{"compound": "Pb₂LaTaO₆", "space_group": "C2/m", "method": "DFT-HSE06", "volume [Å³/atom]": 16}